First-principles data

beta-Ga2O3 (space group C2/m), In on Ga's site next to a vacancy of Ga, charge -2, spin 1/2, on the Ga site with 4 O at a mean 1.84 Å and the Ga site with 6 O at a mean 2.00 Å, about Cs symmetry, nucleus: Ga with 4 O at 1.83 to 1.87 Å, 3.23 Å from the atom with the most spin, mean of 2 alike; r²SCAN on HSE06 geometries; CQ(⁶⁹Ga) 14.9 MHz; spin-up minus spin-down electron count in the atom's Voronoi cell -0.001 electrons
wurtzite GaN (space group P63mc), Mn on Ga's site next to Sc on Ga's site, charge -1, spin 5/2, about Cs symmetry, nucleus: Ga with 4 N at 1.90 to 1.96 Å, 3.19 Å from the atom with the most spin, mean of 2 alike; PBEsol on HSE06 geometries; CQ(⁶⁹Ga) -11.9 MHz; spin-up minus spin-down electron count in the atom's Voronoi cell 0.015 electrons